First-principles data

formula  symmetry  system  method  remark  result
cubic molybdenum(VI) fluoride  Im3̄m, no. 229  -  HSE06 hybrid DFT  -  computed minimum direct energy gap 6.04 eV
WEr₄N₄  P4/nmm, no. 129  -  r2SCAN meta-GGA  -  formation enthalpy -1.80 eV atom⁻¹
SnCrAsO₆  P4₂nm, no. 102  -  r²SCAN+U  -  computed minimum direct energy gap 2.45 eV
Mg2C3  C2/m  (010) surface  r2SCAN meta-GGA  -  surface energy per unit area 0.77 J m⁻²
Th3As  Pbcm  no spin  r2SCAN meta-GGA  -  computed band gap 0.00 eV
(111) SnGa₂MgN₄ surface  I4̄2m, no. 121  -  r2SCAN meta-GGA  may be polar  surface energy per unit area 2.25 J m⁻²
Sc2C  R-3m  dilute O solute  r2SCAN meta-GGA  -  heat of solution of oxygen on the carbon sublattice -6.79 eV; enthalpy of solution of O substituting for C at the solubility limit 0.05 eV; volume change per O atom substituting for C -7.8 Å3
Ga₂Cd₃Ge₃O₁₂ garnet  -  -  HSE06 hybrid DFT  -  computed minimum direct energy gap 3.77 eV; computed fundamental gap including spin–orbit effects 3.74 eV